Computed values

crystal, symmetry, system, lab value, functional, remark, result
3C-GeC, -, NM calculation, -, r²SCAN, -, average volume per atom 12 Å³/atom
Ge5P6, C2/m, (201) surface, -, r²SCAN, -, WF 5.2 eV
NiMnCr2O6, R3, (10-14) surface, -, r2SCAN+U, may be polar, γ_surf 1.5 J/m^2
KMn2FeO6, C2/m, (001) surface, -, r2SCAN+U, may be polar, γ_surf 0.9 J/m^2
CsRbCd₂Br₆(202̄5) surface, "R32, #155", -, -, r2SCAN+rVV10, perhaps lowered by a distortion, γ_surf 0.3 J/m^2
Zr₂Nb₂C₃O, "R3̄m, #166", -, -, isotropic Eliashberg theory in r2SCAN, -, isotropic Migdal–Eliashberg critical temperature 9.9 K
Ga₉As₈N, "P1, #1", -, -, r2SCAN+rVV10, -, G-modulus 50 GPa; elastic modulus (E) 125 GPa
Mg₃Sb₂, "P3̄m1, #164", -, -, perturbation theory (r2SCAN), -, ε_∞ (AMSET input) 11.3
zircon-type ZrSiO₄, -, -, "shear modulus 109 GPa (zircon, single crystal, 298 K, isotropic average, nonmetamict), Young's modulus 195 GPa (zircon, 298 K)", r²SCAN, -, G-modulus 106 GPa; elastic modulus (E) 276 GPa
CdSe₂(010) surface, "Pbca, #61", -, -, r²SCAN, -, γ_surf 0.3 J/m^2
Be10O7N2, R3m, -, -, r²SCAN, -, mass per unit volume 2.93 g/cm3; formation energy ΔE_cp relative to the most competing phases 27 meV atom⁻¹; E_coh 6.04 eV/atom
Ba₂MgO₃, "C2/c, #15", -, -, r²SCAN, -, largest principal value of the r2SCAN BTE lattice thermal conductivity tensor at 300 K 2.21 W/(m·K)
CdCN₂, "R3̄m, #166", -, -, HSE06, -, computed smallest valence-to-conduction band separation at the same k-point 3.68 eV; mass per unit volume 4.75 g/cm3; formation energy ΔE_cp relative to the most competing phases 99 meV atom⁻¹
Li₂VO₂, "P3̄m1, #164", -, -, r²SCAN, -, magnetic moment 0.0 μ_B/atom
MgZnSn₃O₈, "P6₃mc, #186", -, -, HSE06, -, average volume per atom 12 Å³/atom
V₃S₅, "C2/m, #12", -, -, r²SCAN, the magnetic order is undecided, magnetic moment 0.0 μ_B/atom
Ca₃GeSe₄, "R3̄m, #166", -, -, r2SCAN+rVV10, -, computed VBM–CBM gap 1.9 eV
K5MnZrNbO5F6, P-421m, -, -, r2SCAN+U+rVV10, -, E_form -3.1 eV/atom
α-PbO₂(110) surface, "Pbcn, #60", -, -, r²SCAN, -, γ_surf 0.9 J/m^2
MgCd2GeTe2Se2, P3m1, -, -, r2SCAN+rVV10, -, E_form -0.6 eV/atom
AgCu₂TaSe₄, "P4̄2m, #111", -, -, HSE06, -, computed VBM–CBM gap 2.3 eV
Li₄La₃Pt₄, "Immm, #71", -, -, "r2SCAN, from the optical spectrum", -, conduction-electron plasma energy 3.51 eV
Mo(321) surface, "Im3̄m, #229", -, "work function 4.14 eV ((321) face, relative to emitter average, field emission)", r²SCAN, -, WF 4.2 eV
InBi₂, "P6/mmm, #191", -, -, r2SCAN+rVV10, -, mass per unit volume 9.67 g/cm3; formation energy ΔE_cp relative to the most competing phases 101 meV atom⁻¹; E_coh 2.51 eV/atom; DOS at E_F 0.47 per eV per atom
FeCoP₂, "P2₁/c, #14", -, -, r²SCAN, -, average volume per atom 11 Å³/atom
scheelite-type LuVO4, I41/a, -, -, phonons at Γ and the response to a field (r2SCAN), -, total (electronic + ionic) dielectric constant passed to AMSET 15.9; effective PO phonon energy ħω_PO 59 meV
LiZr₃N₄, "I4/mmm, #139", -, -, r²SCAN, -, magnetic moment 0.0 μ_B/atom
HfTi₂O₆, "P4₂/mnm, #136", -, -, HSE06, without LO-TO splitting, highest Γ-point phonon frequency 823 cm^-1
Y₄ZrRuRhN(111̄) surface, "Cc, #9", -, -, r²SCAN, -, γ_surf 1.4 J/m^2
In₂TiS₅(021) surface, "C2/m, #12", -, -, r2SCAN+rVV10, -, γ_surf 0.5 J/m^2
MgSn₂O₅, "P1̄, #2", -, -, HSE06, -, E_form -1.9 eV/atom
MgZn2-type YTc₂(101̄1) surface, -, -, -, r²SCAN, -, WF 3.0 eV